Simulation summary

B2GP-PLYP-D3(BJ)//ωB97X-D3(BJ) run on gas-phase dissociative ionization e⁻ + Bi(OMe) → Bi⁺ + OCH3 + 2 e⁻ (remark: not checked against measurements; an atom's spin-orbit lowering may be too small) finished: minimum energy thermochemically required for the reaction at 0 K = 9.47 eV
r²SCAN+SOC run on NaAuGe (space group Imm2, No. 44), r2SCAN-optimized geometry with lattice parameters a < b < c finished: average Fermi velocity = 8.23 ×10⁵ m/s
DFT (r2SCAN) run on asymmetric 61.9° grain boundary (1 -5 5)/(-7 -1 1) (Σ17) in fluorite NiSi2 (remark: not checked against measurements) finished: interfacial energy of the grain boundary = 0.85 J m-2
r²SCAN ΔSCF on r²SCAN+rVV10 geometries run on Ru(0001) with a quarter monolayer of atomic oxygen adsorbed at hcp hollows in a (2×2) arrangement, surface Ru atom (bonded to 9 Ru, and to O of the adsorbate; 1.2 Å below the adsorbate-free surface's top heavy atom; one of 2 alike) beside reacted MoO2Cl2 (split into ClMoO2 (on O and Ru) and Cl (on Ru)), surface coverage 0.99 nm⁻² (remark: its lab check passed, but had no case like this; other products may be lower) finished: Ru 3d5/2 core-level binding energy (CLBE, Fermi-level reference, aligned to one measured peak) = 279.92 eV, ΔBE(Ru 3d5/2) vs. the substrate peak = -0.08 eV, Ru 3d5/2 initial-state shift vs. the substrate line = -0.07 eV, screening component of the substrate-referenced ruthenium 3d5/2 binding-energy shift = -0.01 eV
r²SCAN+rVV10 run on non-crystalline silicon oxycarbide containing 9 atom % C but no H (simulation cell Si₄₂C₁₀O₆₄), one CO molecule, lowest-energy interstitial site of one cell, centre 3.41 Å from the nearest pristine host atom, shortest nonbonded contact O···O 3.17 Å (remark: not checked against measurements; the glass is a bond-switching model; for the intact gas, which may also react with the glass) finished: binding energy of the dissolved species in the host (free gas as zero, negative if bound) = -0.35 eV, ΔZPE of dissolution = 0.03 eV
B2GP-PLYP-D3(BJ)//ωB97X-D3(BJ) run on process AsS(g) + e⁻ → As(g) + S⁺(g) + 2e⁻ (remark: not checked against measurements) finished: minimum energy thermochemically required for the reaction at 0 K = 14.18 eV
DFT (r2SCAN) run on amorphous In₂O₃ (a-In₂O₃), In atom (bonded to 5 O at 2.06 to 2.28 Å) (the lower in coupling of 2 such), sample 4, generated by quenching, no defect introduced (remark: such values missed their lab check, which had only other elements; a learned potential made the glass) finished: ¹¹⁵In C_Q = -92 MHz, quadrupolar asymmetry = 0.84
HSE06 on r²SCAN+rVV10 geometries run on a free-standing (001) film of 6 cation layers cut from polar orthorhombic (Pca21) ZrO2, polar axis c, 1×2 cell, with 1 × (F⁻ added on the positive face and O replaced by F on the negative face) per 53 Å² cell (remark: not checked against measurements; includes the effect of the field from its faces' net charge) finished: excess energy normalised to surface area, averaged over both sides, taking the crystal and free HF and H₂O at 0 K as zero = 1.221 J m-2, E − E_ref (ref.: bulk monoclinic P21/c with isolated HF and H₂O at 0 K) = 401.6 meV per cation